Hf3ZrNb2N6 (space group P-3m1, No. 164); DFT (PBEsol); mean atomic volume 11.2 Å^3/atom
WMoSe4 (space group P-6m2), -2.25% uniaxial strain along [0001]; CHGNet 0.3.0+D3(BJ) (machine-learned potential); minimum optical phonon frequency ω_min at the Γ point (imaginary modes negative) 17.90 cm^-1
TiWAl4 (space group Amm2, No. 38); DFT (LDA); formation enthalpy -0.23 eV atom⁻¹
rock-salt LiCl (space group Fm-3m), -2% biaxial strain in the (001) plane; PET-MAD-S 1.6 (machine-learned potential); minimum optical phonon frequency ω_min at the Γ point (imaginary modes negative) 144.5 cm^-1
HfZrSi2O8 (space group Amm2), at 1.5 GPa; PET-OMat-S+D3(BJ) (machine-learned potential); mean atomic volume 10.8 Å^3/atom
rhombohedral germanium telluride, +2.25% biaxial (0001) strain at constant perpendicular cell length; DFT (PBE); average nearest-neighbor distance ⟨d_NN⟩ 2.882 Å; smallest first-neighbour distance of tellurium 2.882 Å; first-shell Te bond distance (max.) 2.882 Å
ZrSiC2 (space group P3m1, No. 156); DFT (PBEsol); mean atomic volume 13.2 Å^3/atom
Ge3Sn2C3 (space group P3m1), at 4 GPa; rev-vdW-DF2; calculated E_gap 0.00 eV